Calculated properties

r²SCAN (unrelaxed, k points: 2, spin orbit: False) predicts that a-Ti₀.₃₃(Si,Ge)0.67/Si₀.₅Ge₀.₅ contact sample #2 with Si-site Sn (plane 1, site #2, neighbors 1 × Ti, 2 × Ge, 2 × Si) has a segregation energy with respect to a bulk site of -0.09 eV and an electron barrier height shift of -0.011 eV.

HSE06 with spin–orbit coupling gives substitutional Sn on Si site 2 (2 Ti and 2 Si neighbors) in layer 1 of the a-Ti₀.₅₀Si₀.₅₀/Si interface (sample 10) a segregation energy with respect to a bulk site of -0.69 eV and an electron barrier height shift of 0.009 eV.